| Formula | Symmetry | Case | Theory | Remark | Computed band gap [eV] | lab value |
|---|---|---|---|---|---|---|
| InO6RhTe | P42nm, no. 102 | - | HSE | - | 2.25 | - |
| Zn2GeCl6 | Pna21 | - | HSE | - | 5.23 | - |
| K4O4Sn | P-1, no. 2 | - | GW (G₀W₀@r2SCAN) | - | 5.02 | - |
| AsCs2O6SbSr2 | P3, no. 143 | - | G0W0 with spin-orbit coupling | - | 5.42 | - |
| CaO8Re2 | P-3, no. 147 | - | r2SCAN0 | - | 6.99 | - |
| Ge2Si | P42/ncm, no. 138 | - | HSE | - | 1.27 | - |
| γ-O3Sb2 | - | - | HSE | - | 3.55 | O3Sb2 (phase not stated): band gap 4.2 eV |
| ScSb3Te6 | R-3m | - | HSE06+D3 | - | 0.73 | - |
| Ti(TeO3)2 | P21/c | - | HSE | - | 4.54 | - |
| B2O4V | C2/c, no. 15 | - | r²SCAN | - | 2.98 | - |
| Cu2Ta2Nb2O11 | C2/c | - | r2SCAN+U | - | 1.51 | - |
| CaMnS4Si | I222, no. 23 | - | HSE | - | 3.47 | - |
| CsSbZn | I4/mmm, no. 139 | - | HSE | - | 1.12 | - |
| CdSbTeY | P3m1, no. 156 | - | HSE | - | 1.11 | - |
| Dy2MgPd2 | P4/mbm, no. 127 | - | r²SCAN | 4f levels left out | 0.00 | - |
| Ag3Mg | Pmmn, no. 59 | - | r²SCAN | - | 0.00 | - |
| B2BeN4Si | I-4, no. 82 | - | HSE | - | 4.82 | - |
| RhPtAl2 | Fm-3m | - | GGA-PBEsol | - | 0.00 | - |
| Li2MgNb4O8 | R-3m, no. 166 | - | evGW0 | - | 2.41 | - |
| anatase-type O2Zr | - | - | DD-r2SCANH with spin-orbit coupling | - | 6.65 | O2Zr (phase not stated): band gap 5.8 eV (indirect) |
| anti-bixbyite Cd3N2 | - | NM calculation | HSE | - | 0.00 | - |
| Sc3ZnAl7Ge | I4/mmm | - | r²SCAN | - | 0.00 | - |
| Ac2Ge2O7 | P21/c, no. 14 | - | r²SCAN | - | 4.27 | - |
| Be4O7Se | P1, no. 1 | - | HSE | - | 5.15 | - |